Computed values

With PET-OMat-S (machine-learned potential), we obtain for Ba2ZrTiO6 [P4/mmm] (at 8 GPa) an average volume per atom of 13.5 Å3/atom.